Calculated properties

Cs2Sb2STe2Se (P1)
functional: GGA-PBEsol
hole effective mass (harmonic mean over directions): 1.045 m₀
Voigt–Reuss–Hill shear modulus: 3.91 GPa
Young's modulus E in the Hill approximation: 10.33 GPa
isotropic Poisson ratio (VRH): 0.320
longitudinal acoustic velocity (polycrystalline average): 1.817 km s⁻¹

Mg3Cu4Al (P4/mmm)
functional: r2SCAN+D3(BJ)-ATM+SOC
average DOS within approximately ±0.2 eV of the Fermi level: 0.251 states/eV per atom

tetragonal BaCuF4 (P4/mbm, no. 127)
functional: r²SCAN
electron band mass: 2.87 m₀

Ta3Mo5 (Fmmm)
functional: PET-MAD-S 1.6 (machine-learned potential)
Voigt–Reuss–Hill shear modulus: 80.09 GPa
Young's modulus E in the Hill approximation: 208.3 GPa
isotropic Poisson ratio (VRH): 0.301
longitudinal acoustic velocity (polycrystalline average): 4.671 km s⁻¹
shear sound speed (polycrystalline): 2.493 km s⁻¹
Debye temperature from elastic wave velocities: 325.9 K

AgGaAl5 (P4/mmm)
functional: HISS+SOC
theoretical band gap E_g: 0.0 eV

TiNbCu (P4/nmm)
functional: PET-OMat-S (machine-learned potential)
lowest ω_opt(Γ) (< 0 if imaginary): 89.21 cm⁻¹

trigonal LaZrCo2Si2 (P-3m1, no. 164)
functional: HSE12s+SOC
average DOS within approximately ±0.2 eV of the Fermi level: 0.416 states/eV per atom

rhombohedral B5N2P2Sb (R3m, no. 160)
functional: HSE
ΔE_f: 0.2 eV/atom